DFT results

GeIBr (space group #12) by LDA → lowest optical phonon at the zone centre (negative if imaginary) 48.02 cm⁻¹
InGaAsN (space group #156) by PBEsol → lowest optical phonon at the zone centre (negative if imaginary) 23.47 cm⁻¹
ZrCa$_{6}$Se$_{2}$S$_{6}$ (space group #225) by HISS+SOC → lowest optical phonon at the zone centre (negative if imaginary) 101.1 cm⁻¹
RbKZn2P2 (space group P-3m1) by PBEsol → lowest optical phonon at the zone centre (negative if imaginary) 58.12 cm⁻¹, mean lattice thermal conductivity at 300 K 3.835 W/(m K), lattice thermal conductivity across the c axis at 300 K 5.101 W/(m K), lattice thermal conductivity along the c axis at 300 K 1.303 W/(m K), mean lattice thermal conductivity at 300 K with a single isotope of each element 3.994 W/(m K)
InAg$_{5}$ (space group #189) by PBEsol → lowest optical phonon at the zone centre (negative if imaginary) 71.11 cm⁻¹
ZnCuSr$_{2}$ (space group #160), +3.6% strain applied along the [11$\bar{2}$0] axis by HSE06 → lowest optical phonon at the zone centre (negative if imaginary) 64.38 cm⁻¹
zinc-blende CdS, biaxially strained by -1% in the (110) plane by PBEsol → lowest optical phonon at the zone centre (negative if imaginary) 237.2 cm⁻¹, mean lattice thermal conductivity at 300 K 14.27 W/(m K), mean lattice thermal conductivity at 300 K with a single isotope of each element 15.05 W/(m K); vs measured: unstrained CdS (P63mc): thermal conductivity = 20 W/(m K) (300 K, approximate)
NiMn$_{2}$Cr (space group #123), +1.5% strain applied along the [100] axis by PBEsol (remark: doubtful) → lowest optical phonon at the zone centre (negative if imaginary) 185.7 cm⁻¹
RuCaO$_{4}$ (space group #88) by r2SCAN → lowest optical phonon at the zone centre (negative if imaginary) 65.61 cm⁻¹
Rb$_{2}$PBr$_{5}$ (space group #107) by HSE06 → lowest optical phonon at the zone centre (negative if imaginary) 27.67 cm⁻¹
BiTlAg$_{2}$Cl$_{6}$ (space group #146), biaxially strained by +2% in the (0001) plane by PBEsol → lowest optical phonon at the zone centre (negative if imaginary) 33.53 cm⁻¹, mean electronic relative permittivity 4.524, long-wavelength refractive index (mean over directions) 2.127, birefringence (extraordinary less ordinary index) -0.079
Ga$_{2}$InP$_{3}$ (space group #119) by PBEsol → lowest optical phonon at the zone centre (negative if imaginary) 71.56 cm⁻¹, mean lattice thermal conductivity at 300 K 45.34 W/(m K), lattice thermal conductivity across the c axis at 300 K 51.31 W/(m K), mean lattice thermal conductivity at 300 K with a single isotope of each element 47.42 W/(m K)
IrTi$_{3}$Zr$_{2}$ (space group #166) by r2SCAN → lowest optical phonon at the zone centre (negative if imaginary) 103.6 cm⁻¹
InSiTe3 (space group P-31m), -0.8% uniaxial strain along [1-100] by MACE-MPA-0+D3(BJ) (machine-learned potential) → lowest optical phonon at the zone centre (negative if imaginary) 33.19 cm⁻¹
NbAl2 (space group Cmmm) by PBEsol → lowest optical phonon at the zone centre (negative if imaginary) 175.3 cm⁻¹
Ca2RhNiGe2 (space group P-4m2) by PET-OMat-S (machine-learned potential) → lowest optical phonon at the zone centre (negative if imaginary) 107.5 cm⁻¹
HgSn3Te3Se (space group Amm2) by r2SCAN → lowest optical phonon at the zone centre (negative if imaginary) 31.95 cm⁻¹
GeSn9 (space group R3m), +3% biaxial strain in the (0001) plane by SevenNet-l3i5 (machine-learned potential) → lowest optical phonon at the zone centre (negative if imaginary) 18.37 cm⁻¹
SrCaSb4 (space group P-1), +0.5% biaxial strain in the (001) plane by r2SCAN → lowest optical phonon at the zone centre (negative if imaginary) 44.08 cm⁻¹
SrGe$_{4}$O$_{9}$ (space group #5) by HSE06 → lowest optical phonon at the zone centre (negative if imaginary) 66.80 cm⁻¹
GaIn$_{3}$PSb$_{3}$ (space group #160), at p = 1 GPa by PET-OMat-S (machine-learned potential) → lowest optical phonon at the zone centre (negative if imaginary) 23.92 cm⁻¹
B$_{7}$N$_{4}$P$_{3}$ (space group #119) by PBEsol → lowest optical phonon at the zone centre (negative if imaginary) 185.7 cm⁻¹, mean lattice thermal conductivity at 300 K 111.5 W/(m K), lattice thermal conductivity across the c axis at 300 K 135.9 W/(m K), mean lattice thermal conductivity at 300 K with a single isotope of each element 120.6 W/(m K)
Ti3MnFe2 (space group P4/mmm), at 2 GPa by PET-OMat-S (machine-learned potential) → lowest optical phonon at the zone centre (negative if imaginary) 114.3 cm⁻¹
SnGeSi$_{6}$ (space group #111), biaxially strained by -2.4% in the (001) plane by PBEsol → lowest optical phonon at the zone centre (negative if imaginary) 70.77 cm⁻¹